Computed values

With r2SCAN, we obtain for monoclinic ScFeKS3 (space group P21/m) a cell volume per atom of 23.2 Å^3/atom.

Calculations on Ba2SeBr2 (space group R-3m) with r2SCAN+rVV10 yield a cell volume per atom of 39.0 Å^3/atom.

Calculations on Li3Mg2AuO6 (space group C2/m) with r2SCAN yield a cell volume per atom of 9.4 Å^3/atom.

Calculations on monoclinic MnAg2Cl6 (space group P21/c) with r2SCAN+U yield a cell volume per atom of 24.3 Å^3/atom.